Computed values

Y₂PTe (101̄1) surface (P6₃/mmc, no. 194), Te termination above Y and P / r2SCAN+rVV10 / work function φ: 3.6 eV
InAl₂Sb₃ (Cc, no. 9), Al on the In site, in the growth that favours it most / r2SCAN+rVV10 with HSE06 band edges / formation energy with the Fermi level at midgap: 0.06 eV
TeSe (P1, no. 1), H interstitial / r2SCAN+rVV10 with HSE06 band edges / zero-phonon line (ZPL) for electron capture at q = 0: 0.52 eV / Franck–Condon shift for electron capture at charge 0: 0.35 eV / mean phonon energy ħω for electron capture at q = 0: 74 meV / classical CC-diagram barrier to nonradiative electron trapping by a defect of charge 0: 0.02 eV
Hf(S₀.₈₇₂O₀.₁₂₈)₂ (P3̄m1, no. 164), substitutionally disordered alloy / HSE06 hybrid DFT / E_c(M) − E_VBM: 2.28 eV / E_c(k ≈ (0, 0.29, 0.26)) − E_VBM: 2.59 eV
CrWO₄ (111) surface (Cmmm, no. 65), 2 O termination above CrW / r2SCAN+U / change in distance of the outermost O atoms from the slab midplane on relaxation: -0.05 Å
YAl₃N₄ (Cm, no. 8), C replacing N, site 2a at 0.57 0 0.27 / HSE06 hybrid DFT / no-phonon line energy for hole trapping by the defect in charge state -1: 2.12 eV / d_FC (hole capture, initial charge state -1): 0.57 eV / average phonon energy for hole capture in charge state -1: 70 meV / lower bound on the Huang–Rhys factor S for hole capture in charge state -1: 8.2 / classical barrier for nonradiative hole capture in charge state -1: 1.07 eV / luminescence peak if a centre of charge -1 captures a hole radiatively: 1.55 eV
orthorhombic molybdenum trioxide, H interstitial, in equilibrium with the phases into which the crystal would decompose / r2SCAN+rVV10 with HSE06 band edges (remark: further charges may be stable) / formation energy with the Fermi level at midgap: -0.02 eV
CaCu2P2 (I4/mmm), (101) surface, ending in half a plane of Ca over Cu / r2SCAN meta-GGA / mean tensile surface stress (τ_11 + τ_22)/2: 0.6 N/m
TiV₂Se₆ (C2/m, no. 12) / r2SCAN+rVV10 / single-layer total magnetization: 2.32 μB per formula unit / layer thickness z_max − z_min from atomic coordinates: 3.15 Å / layer strain upon isolation from the bulk: 0.0 % / bulk layer spacing d: 6.32 Å / shortest interatomic distance between layers: 3.75 Å
LiAsO3 (C2/c), (010) surface, ending in Li over half a plane of O and Li, from the bulk band edges / HSE06 hybrid DFT / IP: 8.7 eV
B-type dysprosium oxide, native Dy interstitial, in the growth that favours it most / r2SCAN with HSE06 band edges (remark: further charges may be stable) / formation energy with the Fermi level at midgap: -0.54 eV
half-Heusler zirconium nickel tin (F4̄3m, no. 216), In replacing Sn, in the growth that favours it most / r2SCAN with HSE06 band edges / E_f(q = 0, E_F = E_VBM): 0.54 eV / E_f(q = -1, E_F = E_VBM): 0.57 eV